DFT results

| Compound | Space group | Case | Theory | Remark | Result |
|---|---|---|---|---|---|
| (2×1) Si(100) with Cl on every dimer atom, one each | - | etch step (*Ge)SiCl3 + Cl(g) → *Ge• + SiCl4(g) (Cl• breaking the last Si-Ge back bond, from the Si side; once the site has reacted with 2 Cl2; Ge in place of three of the site's Si neighbours), 1.18 nm² cell | transition-state theory on HSE06-D3(BJ)//r2SCAN+rVV10 | this method missed its lab check on barriers; a lower path may exist; includes the strain of a crowded layer; semilocal DFT tends to lower or remove radicals' barriers | log10 k (k in s⁻¹) at 25 °C, starting from the adsorbed state 1.7; log10 k (k in s⁻¹) at 250 °C, starting from the adsorbed state 6.5; log10 k (k in s⁻¹) at 600 °C, starting from the adsorbed state 9.0 |
| gaseous PH2Cl | - | name: chlorophosphine | ωB97M-V//ωB97X-D3(BJ) | - | P 3p character of the vertically ionized orbital 45 %; Cl 3p character of the vertically ionized orbital 34 %; P 3s character of the vertically ionized orbital 12 %; H 1s character of the vertically ionized orbital 7 %; RMS radius of the vertically ionized orbital 1.7 Å |
| the reaction CH2OH* → CHOH* + H* on Si-terminated C49-TiSi2(021) (axes a < c < b) | - | - | rev-vdW-DF2 | this method missed its lab check | barrier height from the adsorbed reactant to the transition state 1.01 eV |
| dissociative electron ionisation of an isolated SOBr₂ molecule into SOBr⁺, atomic bromine and 2 outgoing electrons | - | - | r2SCAN-D4//ωB97X-D3(BJ) | not checked against measurements | 0 K thermochemical threshold energy 11.16 eV |
| borophosphosilicate glass with three B and two P to 14 Si (modelled as Si28B6P4O75) | - | reaction B-O + HCl → B-Cl + H-O of one molecule with one B-O bond, at one 1.37 Å bond picked for a low transition state, with the attacked B bonded to 3 O, and the leaving O to 1 B and 1 Si at an angle of 118° to the bond | r2SCAN+rVV10 | this method missed its lab check on reaction energies; the glass is a bond-switching model; the attacked bond doesn't fully break | net reaction energy E_rxn (reference: molecule in vacuum and empty glass matrix, negative values favorable) 0.38 eV |
| the reaction CH2* → CH* + H* on Rh(211) | - | - | RPBE//rev-vdW-DF2 | not checked against measurements | reaction energy for separately adsorbed reactants and products -0.29 eV |
| gas-phase dissociative ionization e⁻ + dmp → CH2NMe2 + C2H4⁺ + 2 e⁻ | - | parent molecule: 3-dimethylaminopropyl radical | CCSD(T)//ωB97X-D3(BJ) | not checked against measurements | 0 K thermochemical threshold energy 11.07 eV |
| a-SiO₂ (4.1 OH/nm²) | - | reaction O-H* + HfCpCl3 → O-Hf(C5H5)Cl2* + HCl (HfCpCl3 = trichloro(cyclopentadienyl)hafnium) at a full inhibitor layer of acetic acid (bound by AcOH + OH* → C2H3O2* + H2O; 3.4 per nm²), 1.45 nm² cell | optB88-vdW//r2SCAN+rVV10 | not checked against measurements; an unconfirmed saddle; one patch of a glass that a learned potential made; the slab has a lower form | transition-state energy relative to the separated reactants 0.52 eV; energy barrier with respect to the adsorbed state 1.57 eV; ΔETS, inhibited minus uninhibited surface, each at its best site 1.06 eV |
| 3C-SiC crystal (F-43m) with 3.0×10²¹ antimony atoms per cubic centimeter incorporated on 6.25% of its carbon sites | - | periodic array of neutral dopants, at the undoped r2SCAN lattice, no spin-orbit coupling | TASK on r2SCAN geometries | not checked against measurements | shift of the lowest VBM sublevel (doped − undoped) -0.792 eV; lowest-sublevel spectral weight of the split valence band edge Ev 40 %; doping-induced shift of the second-lowest sublevel of the split valence band edge 0.685 eV; VBM spectral weight (second split component from the bottom) 54 % |
| Si-N bond scission by aqueous H₂SO₄ in Si(NHSiH₃)₂F-NHSiH₃ (a model cluster for Si3N4) | - | 3 further explicit waters, etchant at 1 mol/L, its parts already together, associative path | ωB97M-V/SMD//B3LYP-D4 | this method missed its lab check | ΔGRC relative to isolated reactants (T = 25 °C) 13.3 kJ mol⁻¹; free energy of TS1 with respect to the isolated reactants at 25 °C (Si–O formation with 2 H transfers) 21.3 kJ mol⁻¹; free energy ΔG of the reaction intermediate referenced to infinitely separated reactants (adduct, 25 °C) 3.1 kJ mol⁻¹; relative free energy of TS2 at 25 °C (Si-N cleavage, separated reactants taken as zero) 17.7 kJ mol⁻¹; G_rel of the product complex (25 °C, reference: infinitely separated reactants) -54.4 kJ mol⁻¹ |
| a-Ta₂O₅ (4.7 OH/nm²) | - | reaction [C6H6N]* + Ru(tmm)(CO)3 → [C6H6N]Ru(tmm)(CO)2* + CO (Ru(tmm)(CO)3 = tricarbonyl(trimethylenemethane)ruthenium) at a full inhibitor layer of aniline (bound by aniline + OH* → C6H6N* + H2O; 3.9 per nm²), less one molecule per cell,, 1.27 nm² cell | HSE06-D3(BJ)//r2SCAN+rVV10 | not checked against measurements; one patch of a glass that a learned potential made; the slab has a lower form | E(adsorbed products) − E(separated reactants) 1.38 eV; overall reaction energy, separated reactants to separated products 1.53 eV |
| wurtzite AlN doped with 16.7% Lu on the cation sites | - | (0001) film at +3% biaxial strain, one quasi-random Al40Lu8N48 cell | r2SCAN+rVV10 | - | unit-cell volume per cation site 23.21 Å^3; axial ratio c/a 1.487; mean dimensionless internal parameter, u 0.3988; average in-plane stress (positive = tensile, negative = compressive) 10.0 GPa |
| a-HfO₂ (6.7 OH/nm²) | - | MoO2Cl2 adsorbed on a full inhibitor layer of (dimethylamino)trimethylsilane (bound by SiMe3(NMe2) + H* → SiC3H9* + C2H7N; 2.5 per nm²), less one molecule per cell,, 1.19 nm² cell | HSE06-D3(BJ)//r2SCAN+rVV10 | not checked against measurements; one patch of a glass that a learned potential made | molecular ΔE_ads (negative for binding) -1.74 eV |
| gas-phase dissociative electron attachment e⁻ + SiMe3(O2CH) → SiMe3⁻ + O2CH | - | - | B2GP-PLYP-D3(BJ)//ωB97X-D3(BJ) | not checked against measurements | 0 K thermochemical threshold energy 4.73 eV |
| an O vacancy holding one H in amorphous In-Ga-Zn oxide (In:Ga:Zn = 3:1:1) | - | mean over sites | HSE06 (relaxed in HSE06) | a learned potential made the glass; not checked against measurements | reaction energy of H₂ gas with the vacancy to fill it, per H atom, charge 0 empty and +1 filled, Fermi level at the conduction band edge (CBM), negative if favorable -0.62 eV; reaction energy of H₂ gas with the vacancy to fill it, per H atom, charge +2 empty and +1 filled, Fermi level at the conduction band edge (CBM), negative if favorable -0.14 eV |
| surface reaction CH₃OH_ads → CH₂OH_ads + H_ads on single-crystal Co(0001) | - | - | harmonic transition-state theory on optB88-vdW//rev-vdW-DF2 | the same calculation in rev-vdW-DF2 missed its lab check on barriers | log10 k_fwd (s⁻¹) at 200 °C 3.3; log10 k_fwd (s⁻¹) at 300 °C 4.8; log10 k_fwd (s⁻¹) at 400 °C 5.9; log10(k_rev/s⁻¹) at 300 °C, per site at unit coverages 6.1; log10 of the reaction probability per incident gas molecule at 300 °C -6.2 |
| isolated neutral In–Sb diatomic system | - | lowest electronic state found, relative to the separate atoms | scalar-relativistic Hartree-Fock | not checked against measurements | E_int at R = 0.35 Å 9293.6 eV; E_int at R = 0.4 Å 6471.3 eV; E_int at R = 0.45 Å 4710.7 eV; E_int at R = 0.5 Å 3512.5 eV; E_int at R = 0.6 Å 2003.7 eV; E_int at R = 0.7 Å 1167.1 eV |
| aqueous-phase oxidation of GeH(GeH₃)(SiH₃)-SiH₃ (a cluster representing SiGe) at the Ge-Si bond by the HO₂⁻ ion | - | 3 further explicit waters, etchant at 1 mol/L, an alternative to the lowest path found, multistep oxidation | r2SCAN-D4/SMD//B3LYP-D4 | this method missed its lab check; ωB97M-V's barriers for Ge and SiGe are far above those from measured etch rates | ΔG‡(25 °C, largest rise from reactants or any earlier minimum) 34.1 kJ mol⁻¹ |
| dissociation of gaseous GaCl₃(C₂H₄) into GaCl₃ and C₂H₄ | - | - | PBE0-D3(BJ)//ωB97X-D3(BJ) | not checked against measurements | energy required to break the bond at T = 0 K 0.48 eV |
| isolated neutral F–Rb diatomic system | - | lowest electronic state found | scalar-relativistic r2SCAN | - | HOMO energy at 0.45 Å -4.53 eV; HOMO energy at 0.5 Å -4.35 eV; HOMO energy at 0.6 Å -3.89 eV; HOMO energy at 0.7 Å -3.54 eV; HOMO energy at 0.8 Å -3.31 eV; HOMO energy at 0.9 Å -3.17 eV |
| aluminum replacing zirconium paired with a vacancy of oxygen at the 180-degree domain wall on (100) in polar orthorhombic (Pca21) ZrO₂ | - | with the tetragonal pattern reversed and the polar layers in register, charge +1, defect at (0, 0, 0) and (0.25, -0.25, -0.25) of the non-polar parent's cell, 3-fold O site, one defect per 51 Å² of wall, wall moving with oxygen crossing the cation plane | r2SCAN on r2SCAN+rVV10 geometries | not checked against measurements | domain-wall motion barrier without the defect, for the same wall area 0.071 eV |
| α-alumina | R3̄c | C–C defect pair (C_O–C_Al), charge -3, C1 symmetry, atom: the other of the defect's two C, with 1 C and 1 Al as neighbours | r2SCAN | - | C–C–Al bond angle 142 deg |
| gas-phase reaction HfCp2Cl2 + Si(O)(OSiH3)2 → Hf(OSi(OSiH3)2(cyclo[CHCHCHCHCH]))CpCl2 | - | second reactant: a molecular model of a silanone, which is an Si=O; surface modeled: silica | PBE0-D3(BJ)//ωB97X-D3(BJ) | not checked against measurements | ΔrH(298 K) -248.8 kJ mol⁻¹ |
| titanium at the coincidence-lattice interface between the (001) faces of Mo and TiN | - | one solute atom per 0.79 nm², matched at 8:9 surface cells, rotated by 45°, TiN strained by -0.7% and -0.7% | r2SCAN | this method missed its lab check; an idealized interface, with no sites tried inside the TiN | Rice-Wang ΔW_sep per solute, solute retained on the cleaved Mo surface (< 0 embrittling) -0.06 eV; segregation-induced change in ideal work of fracture per unit area, solute ending up on the Mo fracture surface -0.01 J/m² |